Simulation summary

With HSE06, we obtain for sodium orthoniobate (Na3NbO4) (space group C2/m) a calculated band gap of 5.62 eV. With r2SCAN+U, we obtain for W2Ag3LiO8 (space group Pnnm) a volume of 12.8 Å³ per atom.